Computed values

Formula  Symmetry  Case  Method  Remark  Result
gaseous Mo(CNMe)  -  name: (methyl isocyanide)molybdenum  ωB97M-V//ωB97X-D3(BJ)  a ground state's spin is unsure  electronic energy of the septet relative to the quintet 0.11 eV
nickel disilicide (NiSi2)  Fm-3m, #225  Ni randomly substituted for Si, 5.8 defects per 100 lattice sites, i.e. 9% of the Si sublattice  r²SCAN on PBEsol geometries  -  rough share of the projected density of states at the Fermi level (on Ni) 76 %; rough share of the projected density of states at the Fermi level (on Si) 24 %
methylated silica glass (SiCOH) with equal numbers of methyl groups and Si atoms (simulation cell Si22C22O33H66)  -  reaction Si-CH3 + HF → Si-F + CH4 of one molecule with one Si-CH3 bond, at one 1.85 Å bond picked for a low product, with the attacked Si bonded to 3 O and 1 C, and the leaving C to 3 H and 1 Si at angles of 110°, 110° and 113° to the bond, at the transition state  r²SCAN+rVV10  the glass is a bond-switching model  imaginary wavenumber with the rest of the glass held still 600 cm-1; distance from the attacked Si to the leaving C 2.10 Å; distance from the attacked Si to the molecule's F 2.01 Å; distance from the molecule's F to the transferred H 1.27 Å; distance from the leaving C to the transferred H 1.27 Å
diamond cubic silicon  -  In-Si pair (In_Si–Si_i), in the q = +1 charge state  r2SCAN  such values missed their lab check; one k-point can split like atoms by about 0.3 eV; the frozen core may make Si's shifts 10 to 20% too large  initial-state Si 2p binding-energy shift from the perfect crystal (mean over 3 atoms 4.6 Å from the defect's centre) 0.27 eV
rhenium (Re)  P63/mmc, #194  vacancy-assisted Ru migration, substitutional on the Re site, paired with V_Re  PBEsol on r²SCAN geometries  not checked against measurements  migration barrier (in all three dimensions) 2.01 eV; top of the highest hop in which the guest moves (above the lowest guest-vacancy pair) 2.01 eV; solute-vacancy binding energy (positive if they attract) 0.03 eV
wurtzite Al0.75Sc0.25N in which Ca replaces 2.08% of the cations and O replaces 2.08% of the anions  -  stress-free, Al35Sc12CaN47O SQS supercell, one configuration  r2SCAN  the same calculation in r2SCAN+rVV10 missed its lab check  optical permittivity perpendicular to c 4.78; optical permittivity along c 4.96
the aqueous cleavage of the Si-N bond of Si(NH2)2F-NHSiH3 (a cluster model of silicon nitride) by acid hydrolysis with H3O⁺  -  3 further explicit waters, etchant at 1 mol/L, associative path  DLPNO-CCSD(T)/CBS//B3LYP-D4 plus ωB97M-V/SMD solvation  this method missed its lab check; in ωB97M-V/SMD it lies below a neighboring minimum, so is no barrier from that side  Gibbs energy of the third transition state relative to the separated reactants (2 H transfers, 25 °C) -12.9 kJ/mol
B3 aluminum antimonide  -  Sn substituting for Sb (Sn_Sb)  DD-RSH-CAM  spin-orbit coupling matters here, and is left out; may be too deep; a lower state may be missing; this method missed its lab check  transition level above valence band (0/-1) 0.29 eV; transition level below conduction band (0/-1) 1.50 eV
the gas-phase reaction Sn(OEt)4 + H2O → Sn(OH)(OEt)3 + EtOH  -  -  CCSD(T)//PBE0-D3(BJ)  not checked against measurements; the saddle lies below the separated products; the reactants first form a complex; the barrier from the reactants' complex may be much higher  activation enthalpy at 298 K (one step, from separated reactants) -8.8 kJ/mol
gas-phase reaction WCp2H2 → WCpH2 + Cp  -  -  PBE0-D3(BJ)  -  shortest W-C distance to the leaving ligand in the reactant 2.216 Å; longest W-C distance to the leaving ligand in the reactant 2.330 Å; total Wiberg-Mayer bond order to the leaving ligand 1.82; Bader charge on the leaving ligand in the reactant -0.46 e; electronic dissociation energy to unrelaxed fragments 676 kJ/mol
amorphous-phase InGaZnO4  -  H atom (neighbours Zn at 1.68 Å (which has 3 O), In at 1.98 Å (6 O); nearest O at 2.41 and 2.74 Å) at an O vacancy holding one H (charge 0; as H on metal; the missing O was bonded to 2 In, 1 Ga and 1 Zn; nearest metals In at 1.9 Å, In at 2.1 Å, Zn at 2.2 Å, Ga at 3.3 Å and Ga at 3.4 Å)  LAK on r²SCAN geometries  not checked against measurements; a learned potential made the glass; it may ionize in a larger cell; this form is never the stable one in HSE06  isotropic ¹H hyperfine coupling 12.5 MHz; principal ¹H hyperfine value (smallest in size) 11.9 MHz; principal ¹H hyperfine value (middle in size) 12.0 MHz; principal ¹H hyperfine value (largest in size) 13.7 MHz
polar orthorhombic (Pca21) ZrO2 with Ce on 12.5% of the cation sites, with the dopants filling adjacent cation planes in turn, normal to the polar phase's c axis  -  stress-free, Zr28Ce4O64 cell, single domain, axis 1 the long one and 3 along the polarization as counted from fluorite  r²SCAN+rVV10  not checked against measurements  elastic constant C44 82 GPa; elastic constant C55 76 GPa; elastic constant C66 111 GPa